C2H6* → C2H5* + H* on Ru(10-15) / optB88-vdW//rev-vdW-DF2 (remark: not checked against measurements) / surface reaction energy ΔE, each adsorbate in its own cell: -0.30 eV
180° DW on (31-40) in wurtzite-type GaN, an IDB* broken by a kink at every 3.5 cells, which steps forward by shifting these kinks along, with both directions across the polar axis strained by +2% / r2SCAN+rVV10 / avg. Ga bond length, mid-domain: 1.964 Å / lav(Ga), domain wall: 1.960 Å / average Ga bond length in the activated state for wall propagation: 1.965 Å
HfO2:Sr (Pca2₁, 6.25% cation-site substitution, 3.12% of O sites vacant for charge balance), no applied stress, one SQS realization with cell contents Hf30Sr2O62 / r²SCAN (remark: not checked against measurements) / cell parameter a: 5.274 Å / cell length b: 5.036 Å / c: 5.110 Å
A15 AuZr3, structure optimized with r2SCAN / LAK / ρλ at constant λ: 14.7 ×10⁻¹⁶ Ω m²
ZnGaInO4 (P2/m, #10), Re-on-Ga substitution, ordered cations, spin moment of 2 μB in the +2 charge state and 3 μB in the +1 charge state / HISS / mass-weighted atomic displacement between the relaxed +2 and +1 charge states: 3.62 amu^½ Å / max. atomic displacement, +2/+1: 0.21 Å
amorphous In-Ga-O with In:Ga = 1:1, O atom (bonded to 3 In and 1 Ga; 2.91 Å from the defect) at an O vacancy holding two H (charge 0; as two H on metals; the missing O was bonded to 1 In and 2 Ga; nearest metals Ga at 1.8 Å, In at 2.1 Å, Ga at 2.9 Å, Ga at 3.0 Å and Ga at 3.3 Å) / LAK on r2SCAN geometries (remark: such values missed their lab check; a learned potential made the glass; includes a lasting rearrangement of the glass) / ¹⁷O C_Q: -2.39 MHz
clean W(110), Mo(C6H6)2 adsorbed on a full inhibitor layer of acetylacetone (enol) (bound by Hacac → C5H7O2* + ½ H2; 2.7 per nm²), less one molecule per cell,, supercell area of 1.48 nm² / transition-state theory on r2SCAN+rVV10 (remark: not checked against measurements; a structure isn't fully relaxed; with estimated vibrations) / Arrhenius desorption activation energy of the intact molecule at 250 °C: 2.22 eV / log10(ν_des / s⁻¹) for desorption of the intact molecule at 250 °C: 17.6 / log10 of the molecular desorption rate constant in s⁻¹ at 150 °C: -8.8 / log10 of the molecular desorption rate constant in s⁻¹ at 250 °C: -3.8 / log10 of the molecular desorption rate constant in s⁻¹ at 350 °C: -0.4
fully strained (unrelaxed in-plane) epitaxial Ir layer on Rh(111), 1 monolayer / r2SCAN+rVV10 (remark: the slab's magnetism may be an artefact) / surface work function: 5.62 eV / shortest distance between the first layer and substrate Rh atoms: 2.66 Å / mean Bader charge per first-layer atom: -0.09 e / layer-resolved Hirshfeld spin moment per atom of the top layer, absolute value: 0.00 μB / d-band center (εd) of the topmost layer relative to EF: -2.33 eV
the gas-phase reaction [InCl2(OAc)]2 → 2 InCl2(OAc) / a collision-limit estimate on r2SCAN-D4//PBE0-D3(BJ) (remark: not checked against measurements) / log₁₀ of the upper-bound high-pressure-limit rate coefficient in s⁻¹ at 200 °C: 8.1 / log₁₀ of the upper-bound high-pressure-limit rate coefficient in s⁻¹ at 300 °C: 10.0 / log₁₀ of the upper-bound high-pressure-limit rate coefficient in s⁻¹ at 400 °C: 11.4
porous organosilicate glass (SiCOH) with two methyl groups to three Si (modelled as Si27C18O45H54), one HF molecule, at one cell's bottleneck, centred 2.26 Å from the nearest atom of the undisturbed glass, closest contact H to H 2.10 Å / PBE0-D3(BJ) on r2SCAN+rVV10 geometries (remark: not checked against measurements; the glass is a bond-switching model; one of the path's saddles is unconfirmed, so the barrier may be too low; a lower path may be missing) / activation energy of permeability (peak of the lowest-barrier path across the glass, gas-phase reference): -0.22 eV / overall diffusion barrier along the optimal minimum-energy path (MEP) through the glass, referenced to the lowest-energy site: 0.25 eV
diamond cubic Si (Fd-3m, #227), Pt–Ga defect pair (Pt_Si–Ga_Si), net magnetization 1 μB (q = 0), 0 μB (q = -1) / DD-r2SCAN (remark: the spin is unsure; such values missed their lab check) / vertical emission energy for radiative electron capture at charge state 0: 0.21 eV / vertical photoionisation energy for electron release from charge state -1: 0.54 eV / vertical PL energy, valence band hole captured by the defect at q = -1: 0.61 eV / vertical valence-band-to-defect transition energy, initial charge 0: 0.94 eV
the aqueous equilibrium [Ni(H2O)6]²⁺ + HPO4²⁻ ⇌ [Ni(HPO4)(H2O)5] + H2O, ligand, in any protonation state: phosphate / r2SCAN-D4/SMD//B3LYP-D4 with 12 explicit outer waters (remark: the same calculation in ωB97M-V/SMD missed its lab check; the method's mean absolute error on like measurements is 1.9 log units) / log10 of the stability constant at 25 °C: 5.4